ordered LiTa0.5Nb0.5O3 (P4/mmm, tetragonal) | DFT-PBE | calculated smallest direct gap: 2.058 eV